Computed values

We ran WC on a Ge₂NiPt(100) slab [#31] (7.2 Å thick) and found that its density of states within about 0.2 eV of the Fermi level is 0.470 states/eV per atom.

When a (010) surface slab of GaLi₂ (~9 Å thick) is calculated with r²SCAN+rVV10 (remark: doubtful), the density of states within about 0.2 eV of the Fermi level is 0.400 states/eV per atom.

We ran DFT-PBE on the (11-20) surface of In [R-3m] (9.0 Å film) and found that its density of states within about 0.2 eV of the Fermi level is 0.479 states/eV per atom.

When fcc aluminium is calculated with DFT-PBEsol, the density of states within about 0.2 eV of the Fermi level is 0.395 states/eV per atom and the mean Fermi velocity is 14.29 10⁵ m/s.

When a Ga₂Zr₃(100) slab [#127] (10.9 Å thick) is calculated with RPBE, the density of states within about 0.2 eV of the Fermi level is 1.268 states/eV per atom.

When a dititanium nitride(112̄0) slab [#166] (4.5 Å thick) is calculated with DFT-PBE, the density of states within about 0.2 eV of the Fermi level is 1.061 states/eV per atom.

We ran DFT-PBE on a GeMoSi(001) slab [#63] (9.3 Å thick) and found that its density of states within about 0.2 eV of the Fermi level is 0.582 states/eV per atom.

When Pd4S [P-421c] is calculated with DFT (r2SCAN), the density of states within about 0.2 eV of the Fermi level is 0.472 states/eV per atom.

When a CoHfNiSi₂(100) slab [#129] (7.4 Å thick) is calculated with DFT (LDA), the density of states within about 0.2 eV of the Fermi level is 0.768 states/eV per atom.

When an ultrathin sheet of MoNbS₆W [#8] (thickness of 2 layers) is calculated with PBE+D3(BJ), the density of states within about 0.2 eV of the Fermi level is 0.382 states/eV per atom.

When cobalt monoaluminide [#166] is calculated with DFT-PBE, the density of states within about 0.2 eV of the Fermi level is 0.877 states/eV per atom, the mean Fermi velocity is 3.508 10⁵ m/s, the spin polarisation near the Fermi level is -30.97 % and the largest spin moment on one atom is 0.673 μB.

We ran DFT-PBEsol on the (11-20) surface of Sc2In [P63/mmc] (10.0 Å film) and found that its density of states within about 0.2 eV of the Fermi level is 1.308 states/eV per atom.

When AlMnNiSi [#216] is calculated with DFT-PBE, the density of states within about 0.2 eV of the Fermi level is 0.548 states/eV per atom, the mean Fermi velocity is 2.606 10⁵ m/s, the spin polarisation near the Fermi level is 39.46 %, the shear modulus (Hill average) is 87.24 GPa, the Young's modulus (Hill average) is 226.9 GPa and the elastic constant C11 is 267.1 GPa.

When a (001) surface slab of metallic silver (~10 Å thick) is calculated with DFT-PBE, the density of states within about 0.2 eV of the Fermi level is 0.263 states/eV per atom.

When an As₂CaCo₂(101) slab [#139] (11.0 Å thick) is calculated with DFT-PBEsol, the density of states within about 0.2 eV of the Fermi level is 0.705 states/eV per atom, the spin polarisation near the Fermi level is 9.38 % and the largest spin moment on one atom is 0.222 μB.

We ran DFT (LDA) on Cu₂GeSe₄ [#121] and found that its density of states within about 0.2 eV of the Fermi level is 0.726 states/eV per atom.